Simulation summary

Task: estimate the DFT-HSE06 result for Zr6PdIn [Pm-3, cubic].
Answer: B0 106 GPa

Task: estimate the DFT-PBEsol result for TiMoZn4 [P4/mmm].
Answer: B0 135 GPa

Task: estimate the DFT-PBEsol result for RbLiCdS2 [P3m1, trigonal].
Answer: B0 36 GPa

Q: What does PBEsol+D3(BJ)-ATM give for MgHfIrAl [F-43m]?
A: The B0 is 166 GPa.

Q: What does DFT-PBEsol give for B4AsP3 [Cm, monoclinic]?
A: The B0 is 162 GPa.

Q: What does EAM (force field) give for WPt2Cu [P4/mmm, tetragonal]?
A: The B0 is 188 GPa.

Task: estimate the DFT-PBEsol result for Ca2NiSbO6 [Fm-3m, cubic].
Answer: B0 170 GPa

Task: estimate the PET-OMat-S (machine-learned potential) result for ordered In0.8Ga0.2N [C2/m, monoclinic].
Answer: B0 161 GPa